First-principles data

Task: estimate the r2SCAN result for the Li5TiN3 (101) surface (Imm2) (remark: may be polar).
Answer: surface energy per unit area 1.17 J m-2

Task: estimate the r2SCAN result for the Rh2Cu2Zn2Ge (110) surface (I4/mmm) (remark: on (110), next to Rh).
Answer: DFT-r2SCAN reaction barrier for H2 dissociation from the adsorbed molecular precursor 0.01 eV and TS energy for H2 bond scission calculated with the r2SCAN meta-GGA -0.46 eV

Task: estimate the r²SCAN+rVV10 result for a (100)-oriented surface of griceite (LiF).
Answer: surface energy per unit area 0.54 J m-2
Measurements on it find a surface energy of 0.34 J/m² ((100) face, 298 K).

Task: estimate the r2SCAN result for MgAlO(BO3) (Pnma).
Answer: ΔH_f -3.00 eV atom⁻¹